At the HSE06-D3(BJ)//r2SCAN+rVV10 level, the reaction C-H* + HfCl4 → C-HfCl3* + HCl (ligand exchange on a hydrogen-ended surface) on diamond(111), with one H on each top C atom (0.88 nm² cell) (remark: not checked against measurements) shows an energy of adsorption before reaction, with negative values for bound states of -0.51 eV, a ΔE_rxn from the separated reactants to the separated products of 2.17 eV, an energy of reaction from isolated reactants to adsorbed products, before any product desorbs of 1.90 eV and an energy required to desorb the gaseous product of 0.27 eV.

According to rev-vdW-DF2//r2SCAN+rVV10, the etch step Cl(g) → Cl (on its neighbour Si), with the surface's Ge-Si parted (the first reaction of Cl• near the Ge-Si dimer bond of (*Si)2(*SiCl)GeCl) on Si0.5Ge0.5(100)-(2×1) surface, each dimer atom capped by one Cl (1.22 nm² cell, Si site starting with one 2.04 Å bond to Cl and 2.38, 2.39 and 2.46 Å bonds to Ge) (remark: not checked against measurements; one random arrangement of the alloy; without the halogen atom's spin-orbit coupling) has an energy of adsorption before the reaction step (negative if bound) of -0.36 eV.

At the RPBE//r2SCAN+rVV10 level, the reaction N-H* + W(NtBu)2(NMe2)2 → N-W(NtBu)2(NMe2)* + HNMe2 (first ligand exchange) on β-Si3N4 (0001) surface with NH2 and NH densities of 6.0 and 6.0 nm⁻², respectively (lateral cell area of 1.50 nm²) (remark: not checked against measurements) shows an energy of adsorption before reaction, with negative values for bound states of 0.55 eV, a ΔE_rxn from the separated reactants to the separated products of 0.53 eV, a reaction energy at the most stable site found, from separated reactants to separated products of 0.48 eV, an energy of reaction from isolated reactants to adsorbed products, before any product desorbs of 1.96 eV and an energy required to desorb the gaseous product of -1.43 eV.

According to RPBE//r2SCAN+rVV10, the reaction GeH3SiH3(g) + H* → SiH3* + GeH4(g) (exchange with a surface group; the molecule's Si atom gives one of its own H atoms to the leaving group, and takes the surface's) at a surface Si atom on H/Si(110) (lateral cell size 1.25 nm²) (remark: not checked against measurements) has an energy change on reactant adsorption (adsorbed minus separated) of 0.14 eV, a ΔE_rxn (separated reactants → separated products) of 0.21 eV, an E(adsorbed products before desorption) − E(separated reactants) of 0.28 eV and a ΔE_des (gaseous product) of -0.07 eV.

According to HSE06-D3(BJ)//r2SCAN+rVV10 with a CCSD(T) cluster correction, the reaction O-MoCl3(OH)* + H2O → O-MoCl2(OH)2* + HCl (co-reactant's ligand exchange; following O-H* + MoCl5 → O-MoCl4* + HCl and then O-MoCl4* + H2O → O-MoCl3(OH)* + HCl; the grafted Mo is bonded to one O of the surface) on α-cristobalite SiO2(101) with 4.9 single silanols per nm² (1.63 nm² cell) (remark: not checked against measurements) has an energy of adsorption before reaction, with negative values for bound states of -1.05 eV, a ΔE_rxn from the separated reactants to the separated products of 0.21 eV, an energy of reaction from isolated reactants to adsorbed products, before any product desorbs of -0.28 eV and an energy required to desorb the gaseous product of 0.48 eV.

At the RPBE//r2SCAN+rVV10 level, the reaction Si2H6(g) → Si2H5* + H* (dissociative adsorption) at the two atoms of one dimer (bare Ge and bare Ge) on clean Si0.75Ge0.25(001)-(2×1) strained to Si (−1.0%) (lateral cell area of 2.36 nm²) (remark: not checked against measurements; one random arrangement of the alloy) shows an energy of adsorption before reaction, with negative values for bound states of 0.11 eV and a reaction energy ΔE, separated reactants → product of -0.80 eV.

At the HSE06-D3(BJ)//r2SCAN+rVV10 level, the etch step (*C)3SiH + H2O(g) → (*C)2SiH(OH) + *CH (H2O breaking the Si-C back bond) on H-terminated 4H-SiC(0001) (one H per surface Si atom) (0.98 nm² slab model) (remark: not checked against measurements; on the hexagonally stacked one of this polytype's two terraces) shows an energy change on adsorption of the intact reactant (negative if bound) of -0.11 eV and a ΔE (separated reactants → product) of 0.96 eV.

At the RPBE//r2SCAN+rVV10 level, the reaction SiH4(g) → SiH3* + H* (dissociative adsorption; SiH3 goes to the Al adatom and H to the N rest atom) at an adatom and the nearest rest atom (bare Al and bare N) on clean Al-adatom AlN(000-1)-(2×2) surface (lateral cell area of 1.00 nm²) (remark: not checked against measurements) shows an energy of adsorption before reaction, with negative values for bound states of -0.17 eV, a reaction energy ΔE, separated reactants → product of -2.32 eV and an E(product, best site found) − E(separated reactants) of -2.27 eV.